Computed values

We ran r²SCAN on CuHg2GaS4 in No. 82 and found that its rms vibrational amplitude of copper along a single axis at T = 0 K is 0.054 Å, its rms vibrational amplitude of mercury along a single axis at T = 0 K is 0.045 Å, its rms vibrational amplitude of gallium along a single axis at T = 0 K is 0.044 Å and its rms vibrational amplitude of sulfur along a single axis at T = 0 K is 0.051 Å.
We ran r²SCAN+SOC on electrons in the conduction band of orthorhombic silver tantalate and found that its absolute Seebeck coefficient S(T = 300 K) at doping level N = 1e+18 cm⁻³ is -516 μV K⁻¹, its absolute Seebeck coefficient S(T = 300 K) at doping level N = 1e+19 cm⁻³ is -324 μV K⁻¹, its absolute Seebeck coefficient S(T = 300 K) at doping level N = 1e+20 cm⁻³ is -175 μV K⁻¹ and its absolute Seebeck coefficient S(T = 300 K) at doping level N = 1e+21 cm⁻³ is -68 μV K⁻¹.